First-principles data

- FeOCl [Pmmn, no. 59]: r²SCAN+U+rVV10 vibrational free energy (50 K) 53 meV/atom, vibrational free energy (100 K) 51 meV/atom, vibrational free energy (200 K) 39 meV/atom, vibrational free energy (298 K) 19 meV/atom, vibrational free energy (600 K) -82 meV/atom, vibrational free energy (1000 K) -274 meV/atom
- Mg3MnSe4 [Pmn2_1, no. 31]: r²SCAN+rVV10 vibrational free energy (50 K) 33 meV/atom, vibrational free energy (100 K) 29 meV/atom, vibrational free energy (200 K) 9 meV/atom, vibrational free energy (298 K) -21 meV/atom, vibrational free energy (600 K) -155 meV/atom, vibrational free energy (1000 K) -392 meV/atom
- CaSnS2F [P4/nmm, no. 129]: r²SCAN+rVV10 vibrational free energy (50 K) 37 meV/atom, vibrational free energy (100 K) 34 meV/atom, vibrational free energy (200 K) 18 meV/atom, vibrational free energy (298 K) -8 meV/atom, vibrational free energy (600 K) -129 meV/atom, vibrational free energy (1000 K) -349 meV/atom
- MgGeN2 [I-42d, no. 122]: DFT (r2SCAN) vibrational free energy (50 K) 83 meV/atom, vibrational free energy (100 K) 82 meV/atom, vibrational free energy (200 K) 77 meV/atom, vibrational free energy (298 K) 65 meV/atom, vibrational free energy (600 K) -2 meV/atom, vibrational free energy (1000 K) -145 meV/atom
- K3BAs2 [C2/c, no. 15]: r²SCAN+rVV10 vibrational free energy (50 K) 33 meV/atom, vibrational free energy (100 K) 26 meV/atom, vibrational free energy (200 K) 1 meV/atom, vibrational free energy (298 K) -35 meV/atom, vibrational free energy (600 K) -188 meV/atom, vibrational free energy (1000 K) -448 meV/atom
- Ca3TeO6 [R-3, no. 148]: DFT (r2SCAN) vibrational free energy (50 K) 64 meV/atom, vibrational free energy (100 K) 63 meV/atom, vibrational free energy (200 K) 53 meV/atom, vibrational free energy (298 K) 37 meV/atom, vibrational free energy (600 K) -52 meV/atom, vibrational free energy (1000 K) -224 meV/atom
- KMgBO3 [P2_13, no. 198]: DFT (r2SCAN) vibrational free energy (50 K) 86 meV/atom, vibrational free energy (100 K) 85 meV/atom, vibrational free energy (200 K) 76 meV/atom, vibrational free energy (298 K) 60 meV/atom, vibrational free energy (600 K) -22 meV/atom, vibrational free energy (1000 K) -182 meV/atom
- MnSe2O5 [Pbcn, no. 60]: r²SCAN+U vibrational free energy (50 K) 63 meV/atom, vibrational free energy (100 K) 61 meV/atom, vibrational free energy (200 K) 48 meV/atom, vibrational free energy (298 K) 28 meV/atom, vibrational free energy (600 K) -69 meV/atom, vibrational free energy (1000 K) -255 meV/atom